Task: estimate the r²SCAN+rVV10 result for the reaction [C7H5O2]* + Ru(EtCp)2 → EtCp* + [C7H5O2]Ru(EtCp) (Ru(EtCp)2 = bis(ethylcyclopentadienyl)ruthenium) at a full inhibitor layer of benzoic acid (bound by PhCOOH + OH* → C7H5O2* + H2O; 0.7 per nm²) on methylated a-SiO2 representing SiOCH, with surface densities of 2.8 nm⁻² for Si-CH3 and 1.4 nm⁻² for OH (slab cell with a surface area of 1.45 nm²) (remark: not checked against measurements; a higher saddle may lie on the way; from a constrained structure, not a true saddle; one patch of a glass that a learned potential made; the slab may have a lower form).
Answer: ETS − E(separated reactants) 3.26 eV and activation energy from the adsorbed state 4.05 eV